Calculated properties

Within r2SCAN+rVV10, Tl3HoS3 (P21/m) is found to have a G of 15 GPa and a Young's modulus of 37 GPa.